DFT results

r2SCAN run on CoTe7Se8O32 (space group P1) finished: density = 4.66 g/cm3, atomization energy per atom = 3.61 eV/atom
r²SCAN+rVV10 run on Sc4SeS4 (space group Cm) finished: density = 3.62 g/cm3, formation energy ΔE_cp relative to the most competing phases = 24 meV atom⁻¹, atomization energy per atom = 5.71 eV/atom, D(E_F) = 0.39 per eV per atom
r2SCAN run on YCoB4 (space group Pbam) finished: density = 5.56 g/cm3, formation energy ΔE_cp relative to the most competing phases = -14 meV atom⁻¹, atomization energy per atom = 6.20 eV/atom, D(E_F) = 0.06 per eV per atom
r2SCAN run on CeTeO5 (space group C2/c) finished: density = 5.82 g/cm3, formation energy ΔE_cp relative to the most competing phases = -23 meV atom⁻¹, atomization energy per atom = 5.07 eV/atom
PBEsol run on ruthenium silicide (Ru5Si3) (space group Pbam) finished: density = 9.60 g/cm3, formation energy ΔE_cp relative to the most competing phases = 48 meV atom⁻¹, D(E_F) = 0.78 per eV per atom
r2SCAN run on intermetallic Co5Ir2 (space group C2/m) finished: density = 13.25 g/cm3, formation energy ΔE_cp relative to the most competing phases = 36 meV atom⁻¹, atomization energy per atom = 5.38 eV/atom, D(E_F) = 0.76 per eV per atom
r2SCAN run on cubic spinel zinc indate finished: density = 6.70 g/cm3, formation energy ΔE_cp relative to the most competing phases = 32 meV atom⁻¹, atomization energy per atom = 4.25 eV/atom
r²SCAN+rVV10 run on CaScBi (space group I4/mmm) finished: density = 5.69 g/cm3, formation energy ΔE_cp relative to the most competing phases = -5 meV atom⁻¹, atomization energy per atom = 3.82 eV/atom, D(E_F) = 0.46 per eV per atom
r²SCAN+U run on CdZn7Ni8O16 (space group R-3m) finished: density = 6.96 g/cm3, formation energy ΔE_cp relative to the most competing phases = 75 meV atom⁻¹
r2SCAN run on gadolinium gallium germanide (GdGaGe) (space group I41md) finished: density = 7.89 g/cm3, formation energy ΔE_cp relative to the most competing phases = 21 meV atom⁻¹, atomization energy per atom = 4.29 eV/atom, D(E_F) = 0.26 per eV per atom
r2SCAN run on intermetallic Pt2Ga2Al (space group P-3m1) finished: density = 11.44 g/cm3, formation energy ΔE_cp relative to the most competing phases = 29 meV atom⁻¹, atomization energy per atom = 4.92 eV/atom, D(E_F) = 0.18 per eV per atom
r2SCAN run on alpha2-trititanium aluminide, no spin finished: density = 4.28 g/cm3, atomization energy per atom = 4.71 eV/atom, D(E_F) = 0.527 per eV per atom [measured: Ti3Al (P63/mmc): density 4.2 g/cm³]
r2SCAN run on Y2InAl2 (space group Cmmm) finished: density = 4.99 g/cm3, formation energy ΔE_cp relative to the most competing phases = 28 meV atom⁻¹, atomization energy per atom = 4.13 eV/atom, D(E_F) = 0.52 per eV per atom
r2SCAN run on intermetallic HfCr2 (space group Fd-3m) finished: density = 9.96 g/cm3, formation energy ΔE_cp relative to the most competing phases = 85 meV atom⁻¹, atomization energy per atom = 4.36 eV/atom, D(E_F) = 0.43 per eV per atom [measured: HfCr2 (C14, P63/mmc): density 10.2 g/cm³]
r²SCAN+rVV10 run on wadeite-type HfRb2Si3O9 finished: density = 4.43 g/cm3, formation energy ΔE_cp relative to the most competing phases = -29 meV atom⁻¹, atomization energy per atom = 6.36 eV/atom
r2SCAN run on TiS (space group P-6m2) finished: density = 4.47 g/cm3, formation energy ΔE_cp relative to the most competing phases = -125 meV atom⁻¹, atomization energy per atom = 5.45 eV/atom, D(E_F) = 0.15 per eV per atom [measured: TiS (P63/mmc): density 4.57 g/cm³ (x-ray)]
r²SCAN+U run on copper magnesium oxide (Cu2MgO4) (space group I41/amd) finished: density = 4.57 g/cm3, formation energy ΔE_cp relative to the most competing phases = 102 meV atom⁻¹
r2SCAN run on Zn2Sb2O7 (space group C2/c) finished: density = 5.17 g/cm3, formation energy ΔE_cp relative to the most competing phases = 177 meV atom⁻¹, atomization energy per atom = 3.97 eV/atom
HSE06 run on TiTaN3 (space group Pnma) finished: density = 9.46 g/cm3, formation energy ΔE_cp relative to the most competing phases = 211 meV atom⁻¹
r2SCAN run on intermetallic Fe5Ni3 (space group P4/mmm) finished: density = 8.26 g/cm3, formation energy ΔE_cp relative to the most competing phases = 54 meV atom⁻¹, atomization energy per atom = 4.69 eV/atom, D(E_F) = 0.79 per eV per atom
r2SCAN run on calcium yttrium sulfide (CaY2S4) (space group Pnma) finished: density = 3.46 g/cm3, formation energy ΔE_cp relative to the most competing phases = -1 meV atom⁻¹, atomization energy per atom = 5.59 eV/atom [measured: density 3.48 g/cm³ (Yb3S4 type, low-temperature modification, X-ray)]
r²SCAN+rVV10 run on anti-Ruddlesden–Popper Ba4As2O (space group I4/mmm) finished: density = 5.23 g/cm3, formation energy ΔE_cp relative to the most competing phases = -26 meV atom⁻¹, atomization energy per atom = 4.36 eV/atom
r2SCAN run on Er2O2Se (erbium oxyselenide) (space group P-3m1) finished: density = 8.91 g/cm3, formation energy ΔE_cp relative to the most competing phases = -87 meV atom⁻¹
r2SCAN run on W18O49 (tungsten violet oxide) (space group P2/m) finished: density = 7.70 g/cm3, formation energy ΔE_cp relative to the most competing phases = -2 meV atom⁻¹, atomization energy per atom = 6.52 eV/atom, D(E_F) = 0.18 per eV per atom [measured: density 7.78 g/cm³ (γ, theoretical (X-ray) density)]